Computed values

- monoclinic ordered Na0.5Rb0.5LaTe2 (P2/m, No. 10): DFT-HSE06 theoretical density 4.822 g/cm^3, mean nearest-neighbour distance 3.301 Å, cell parameter a 8.126 Å, lattice parameter b 4.693 Å, cell parameter along the c axis 8.546 Å, interaxial angle β in the conventional cell 108.6 °
- monoclinic Cs2ZrCl4Br2 (C2/m, No. 12): DFT-r2SCAN theoretical density 3.656 g/cm^3, mean nearest-neighbour distance 2.783 Å, cell parameter a 12.99 Å, lattice parameter b 7.448 Å, cell parameter along the c axis 6.185 Å, interaxial angle β in the conventional cell 90.90 °
- CuCd2GaTe4 (I-4): DFT-HSE06 theoretical density 5.765 g/cm^3, mean nearest-neighbour distance 2.670 Å, cell parameter a 6.327 Å, cell parameter along the c axis 12.50 Å, mean distance d_avg of the 4 nearest atoms from the Te site 2.733 Å
- rhombohedral CdIrF6 (R-3, No. 148): DFT-r2SCAN theoretical density 6.223 g/cm^3
- orthorhombic Hf2CN (Pnnm, No. 58): DFT-r2SCAN theoretical density 13.16 g/cm^3, mean nearest-neighbour distance 2.279 Å, cell parameter a 5.498 Å, lattice parameter b 5.514 Å, cell parameter along the c axis 3.189 Å, mean distance d_avg of the 6 nearest atoms from the Hf site 2.296 Å
- Sn2Se3S (Fmm2): DFT-PBEsol theoretical density 5.842 g/cm^3, mean nearest-neighbour distance 2.559 Å, cell parameter a 7.343 Å, lattice parameter b 8.842 Å, cell parameter along the c axis 8.868 Å, mean distance d_avg of the 8 nearest atoms from the Sn site 3.063 Å
- PdSiTe (F-43m): DFT-PBEsol theoretical density 7.041 g/cm^3, mean nearest-neighbour distance 2.718 Å, cell parameter a 6.276 Å, mean distance d_avg of the 4 nearest atoms from the Si site 2.718 Å
- trigonal Sc2InY3N6 (P-3m1, No. 164): DFT-r2SCAN theoretical density 5.804 g/cm^3, mean nearest-neighbour distance 2.348 Å, cell parameter a 3.360 Å, cell parameter along the c axis 16.26 Å, mean distance d_avg of the 6 nearest atoms from the Y site 2.398 Å
- Sn4CdPbS2Te4 (Cm): DFT-PBEsol theoretical density 6.730 g/cm^3, mean nearest-neighbour distance 2.942 Å, cell parameter a 22.13 Å, lattice parameter b 4.309 Å, cell parameter along the c axis 7.519 Å, interaxial angle β in the conventional cell 109.6 °
- hexagonal Ti4ZnC2S (P-6m2, No. 187): DFT-r2SCAN theoretical density 4.949 g/cm^3, mean nearest-neighbour distance 2.264 Å, cell parameter a 3.127 Å, cell parameter along the c axis 12.40 Å, mean distance d_avg of the 3 nearest atoms from the Ti site 2.132 Å
- hexagonal VMo3Ru4 (P-6m2, No. 187): DFT-PBEsol theoretical density 10.97 g/cm^3, mean nearest-neighbour distance 2.671 Å, cell parameter a 2.735 Å, cell parameter along the c axis 17.36 Å, mean distance d_avg of the 12 nearest atoms from the V site 2.671 Å
- orthorhombic ordered Hg0.2Mg0.8Se0.8Te0.2 (Imm2, No. 44): DFT-HSE06 theoretical density 4.343 g/cm^3, mean nearest-neighbour distance 2.616 Å, cell parameter a 4.329 Å, lattice parameter b 4.330 Å, cell parameter along the c axis 30.24 Å, mean distance d_avg of the 4 nearest atoms from the Mg site 2.634 Å
- cubic BeCd3Te4 (P-43m, No. 215): DFT-HSE06 theoretical density 5.623 g/cm^3, mean nearest-neighbour distance 2.617 Å, cell parameter a 6.324 Å, mean nearest-neighbour distance of Te 2.489 Å
- tetragonal BaMg3La2 (P4/mmm, No. 123): DFT-r2SCAN theoretical density 3.901 g/cm^3, mean nearest-neighbour distance 3.508 Å, cell parameter a 4.075 Å, cell parameter along the c axis 12.51 Å, mean distance d_avg of the 14 nearest atoms from the Ba site 3.945 Å
- rhombohedral CaSn2Br6 (R-3m, No. 166): r²SCAN+rVV10 theoretical density 4.200 g/cm^3, mean nearest-neighbour distance 2.962 Å, cell parameter a 4.274 Å, cell parameter along the c axis 56.77 Å, mean distance d_avg of the 6 nearest atoms from the Sn site 2.990 Å
- trigonal HgB2Si8N8 (P-3m1, No. 164): r²SCAN+D3(BJ) theoretical density 2.610 g/cm^3, mean nearest-neighbour distance 1.651 Å, cell parameter a 8.217 Å, cell parameter along the c axis 6.082 Å, mean nearest-neighbour distance of Si 1.593 Å
- cubic Cu3P (Pm-3m, No. 221): DFT-HSE06 theoretical density 4.304 g/cm^3, mean nearest-neighbour distance 2.203 Å, cell parameter a 4.406 Å, mean distance d_avg of the 6 nearest atoms from the P site 2.203 Å [experiment: Cu3P (Cu3As type, hexagonal): density = 7.15 g/cm³]
- cubic W3Ru (Fm-3m, No. 225): DFT-r2SCAN theoretical density 17.51 g/cm^3, mean nearest-neighbour distance 2.719 Å, cell parameter a 6.279 Å, mean distance d_avg of the 8 nearest atoms from the W site 2.719 Å
- L12 VIr3, +3% uniaxial strain along [001]: DFT-r2SCAN theoretical density 18.60 g/cm^3, mean nearest-neighbour distance 2.672 Å, minimum first-shell distance around Ir 2.672 Å, distance from Ir to its farthest first-shell neighbor 2.724 Å, strain averaged over the two transverse directions -0.816 %
- triclinic Cd3Hg3S2Se4 (P1, No. 1): DFT-r2SCAN theoretical density 6.526 g/cm^3, mean nearest-neighbour distance 2.591 Å, cell parameter a 7.431 Å, lattice parameter b 7.435 Å, cell parameter along the c axis 7.436 Å, average bond length from Cd to its 4 closest atoms 2.613 Å
- orthorhombic MgZr3Pt2CuAl2 (Amm2, No. 38): DFT-r2SCAN theoretical density 8.368 g/cm^3, mean nearest-neighbour distance 2.657 Å, cell parameter a 3.560 Å, lattice parameter b 12.46 Å, cell parameter along the c axis 7.206 Å, mean distance d_avg of the 9 nearest atoms from the Cu site 2.654 Å
- beta-Ti3Au: DFT-PBEsol theoretical density 8.825 g/cm^3, mean nearest-neighbour distance 2.595 Å, cell parameter a 5.042 Å, mean distance d_avg of the 12 nearest atoms from the Au site 2.818 Å [experiment: a = 5.096 Å (A15, X-ray diffraction)]
- monoclinic Sc7InO12 (Pm, No. 6): DFT-r2SCAN theoretical density 4.896 g/cm^3, mean nearest-neighbour distance 2.100 Å, cell parameter a 5.607 Å, lattice parameter b 3.061 Å, cell parameter along the c axis 12.28 Å, interaxial angle β in the conventional cell 90.14 °
- rhombohedral Ce2TiAlO6 (R-3, No. 148): DFT-PBEsol theoretical density 6.680 g/cm^3, mean nearest-neighbour distance 2.002 Å, cell parameter a 5.466 Å, average bond length from Ce to its 9 closest atoms 2.598 Å